formula, symmetry, case, theory, remark, result
Y-Rh-Pd compound Y6Rh5Pd, Cmmm, -, PBEsol, -, average volume per atom 19.6 Å^3/atom
Co3Si, P63/mmc, "Ta substituting for Co, 1 in 18", AM05, -, density of states N(E) averaged over approximately EF ± 0.4 eV 1.265 states/eV per atom
lithium vanadium selenide (LiVSe2), R3m, "substitutional Mg on the vanadium site, 1 out of 7", PBEsol, -, net spin magnetic moment per cell 3 μ_B; maximum site-projected spin moment 0.468 μ_B
In2Ga4As5Sb, C2, "substitutional P on the As site (site 1 of 3), 1 out of 10", MS-B86bl, doubtful: it includes the strain energy of another functional's geometry, energy of substitution 0.05 eV
CuAuSn, F-43m, "neutral Sn vacancy, 24-atom cell", WC, doubtful, density of states N(E) averaged over approximately EF ± 0.4 eV 0.377 states/eV per atom
V-W compound V4W5, I4/mmm, "substitutional Ti on the vanadium site, dopant: Ti, 12.5%", r2SCAN, -, density of states N(E) averaged over approximately EF ± 0.4 eV 0.839 states/eV per atom
triclinic CuWO4, P-1, "Ir substituting for W, 1 in 4", PBEsol, not the ground state; doubtful, energy of substitution 6.07 eV
barium silver copper arsenide (Ba2AgCu3As4), P-4m2, "neutral antisite As on the Cu sublattice (5-fold site), 30 atoms per supercell", vdW-DF2, -, density of states N(E) averaged over approximately EF ± 0.4 eV 0.341 states/eV per atom
HfCr3Ge2, P63/mmc, "neutral C interstitial, 36-atom cell", PBEsol, doubtful, density of states N(E) averaged over approximately EF ± 0.4 eV 0.738 states/eV per atom; spin polarization near the Fermi level -43.12 %; net spin magnetic moment per cell 8.087 μ_B; maximum site-projected spin moment 1.317 μ_B
Au-Ag compound Au8Ag3, C2/m, -, PET-OMat-S (machine-learned potential), -, incompressibility 123 GPa
IrCu2Al3, P4/mmm, "neutral Cu vacancy, 24-atom cell, from the pure elements", PBEsol, -, formation enthalpy 0.26 eV
Ag-Cu-Ni-Sn compound Ag2Cu3NiSn2, Pm, "neutral Ag vacancy defect (next to 2 Ag, 4 Cu, 2 Ni and 4 Sn), 32 atoms per supercell", HSE06, -, density of states N(E) averaged over approximately EF ± 0.4 eV 0.292 states/eV per atom